Mg6ZnAl [Pm-3, cubic] was studied in DFT (r2SCAN), where its λ equals 0.342 and its mean free path of electrons at 300 K equals 12.45 nm. Within DFT (r2SCAN), Ti2CN [Cmc21] (remark: doubtful) is found to have a λ of 1.379 and a mean free path of electrons at 300 K of 1.372 nm. HfTaCN [Pmma] was studied in DFT (r2SCAN), where its λ equals 0.594 and its mean free path of electrons at 300 K equals 5.338 nm. Y2TiNiCu2Al3 [Amm2] was studied in DFT (r2SCAN), where its λ equals 0.740 and its mean free path of electrons at 300 K equals 2.117 nm. Within DFT-PBEsol, Ru2Cu [I4/mmm] (remark: doubtful) is found to have a λ of 0.279. Within DFT (r2SCAN), TaAg2 [Cmcm, orthorhombic] is found to have a λ of 0.465 and a mean free path of electrons at 300 K of 4.242 nm. Within DFT-PBEsol, body-centered cubic molybdenum is found to have a λ of 0.427 and a mean free path of electrons at 300 K of 12.75 nm. Measurements on it find an electron–phonon coupling constant of 0.41 (bcc). Within DFT-PBEsol, TiGeSi [C2/c] is found to have a λ of 0.284 and a mean free path of electrons at 300 K of 11.49 nm. NaTl-type lithium aluminide was studied in DFT-PBEsol, where its λ equals 0.282 and its mean free path of electrons at 300 K equals 11.30 nm. ZrMoGe4 [Cmmm, orthorhombic] was studied in DFT (r2SCAN), where its λ equals 0.458 and its mean free path of electrons at 300 K equals 6.997 nm. Zr2TiPtSi4 [Pm, monoclinic] was studied in DFT-PBEsol (remark: doubtful), where its λ equals 0.273 and its mean free path of electrons at 300 K equals 5.171 nm. IrIn2 [Fm-3m, cubic] was studied in DFT (r2SCAN), where its λ equals 0.348 and its mean free path of electrons at 300 K equals 14.30 nm. Y2AgSi [Amm2, orthorhombic] was studied in DFT (r2SCAN), where its λ equals 0.230 and its mean free path of electrons at 300 K equals 6.492 nm. WTa [Fd-3m] was studied in DFT-PBEsol (remark: doubtful: two programs disagree under PBEsol), where its λ equals 0.368. YAg4Al [F-43m, cubic] (on the lattice of YAg4In) was studied in DFT-PBEsol (remark: doubtful), where its λ equals 0.187 and its mean free path of electrons at 300 K equals 32.56 nm. PdAl [P213] was studied in DFT-PBEsol, where its λ equals 0.195 and its mean free path of electrons at 300 K equals 15.24 nm. Within DFT (r2SCAN), La2InSi2 [Immm] is found to have a λ of 0.502 and a mean free path of electrons at 300 K of 5.040 nm. Within DFT (r2SCAN), TaMo7 [Cmmm, orthorhombic] is found to have a λ of 0.317 and a mean free path of electrons at 300 K of 16.03 nm. Within DFT (r2SCAN), TiTaMoRh [F-43m, cubic] is found to have a λ of 0.177 and a mean free path of electrons at 300 K of 19.16 nm. Within DFT (r2SCAN), MoCuAl [Imma, orthorhombic] is found to have a λ of 0.346 and a mean free path of electrons at 300 K of 5.183 nm. Hf3TiC2N2 [Pmm2, orthorhombic] (on the lattice of Hf3ZrC2N2) was studied in DFT (r2SCAN), where its λ equals 0.424 and its mean free path of electrons at 300 K equals 7.247 nm. W2Ru3Ag3 [Amm2, orthorhombic] (on the lattice of W2Ru3Ir3) was studied in DFT-PBEsol, where its λ equals 0.375 and its mean free path of electrons at 300 K equals 4.909 nm. Within DFT (r2SCAN), CaZn2Ge2 [C2/m, monoclinic] (remark: doubtful) is found to have a λ of 0.178 and a mean free path of electrons at 300 K of 15.34 nm. Within DFT (r2SCAN), Mo2Nb2CN3 [Pmm2, orthorhombic] (on the lattice of Ta2Nb2CN3) is found to have a λ of 0.248 and a mean free path of electrons at 300 K of 9.730 nm. ZrTaWMo [Pm] was studied in DFT (r2SCAN), where its λ equals 0.737 and its mean free path of electrons at 300 K equals 4.081 nm. Within DFT (r2SCAN), face-centered cubic aluminum is found to have a λ of 0.373 and a mean free path of electrons at 300 K of 27.24 nm. When it is measured, the electron–phonon coupling constant is 0.38 (by McMillan's formula). TaNbAsP [Imm2, orthorhombic] was studied in DFT (r2SCAN) (remark: doubtful), where its λ equals 0.049 and its mean free path of electrons at 300 K equals 44.43 nm. Within DFT (r2SCAN), MgRh2In [Fm-3m] is found to have a λ of 0.093 and a mean free path of electrons at 300 K of 34.88 nm. Within DFT (r2SCAN), HfZr3C4 [Pm-3m, cubic] is found to have a λ of 0.184 and a mean free path of electrons at 300 K of 21.04 nm. TaWC [Cm, monoclinic] was studied in DFT (r2SCAN), where its λ equals 0.490 and its mean free path of electrons at 300 K equals 4.430 nm. Within DFT (r2SCAN), dititanium carbide [Pbcn, orthorhombic] is found to have a λ of 0.492 and a mean free path of electrons at 300 K of 2.360 nm. Within DFT (r2SCAN), MgScAu2 [Fm-3m, cubic] is found to have a λ of 0.461 and a mean free path of electrons at 300 K of 7.518 nm.